an unsupported (011) nanosheet comprising 12 cationic layers of orthorhombic Pca21-Hf$_{0.5}$Zr$_{0.5}$O$_2$ (clean slab, c as the polar axis, Hf layers alternating with Zr layers, sides named by the initial, as-cut polarization) was studied in r2SCAN+rVV10 (remark: not checked against measurements; the film left that phase as it relaxed, and what it became depends on the search), where its out-of-plane distance between metal-ion layers 7 and 8, numbered from the positively poled face equals 1.350 Å, its out-of-plane distance between metal-ion layers 8 and 9, numbered from the positively poled face equals 2.357 Å, its out-of-plane distance between metal-ion layers 9 and 10, numbered from the positively poled face equals 1.296 Å, its out-of-plane distance between metal-ion layers 10 and 11, numbered from the positively poled face equals 2.491 Å and its out-of-plane distance between metal-ion layers 11 and 12, numbered from the positively poled face equals 1.136 Å.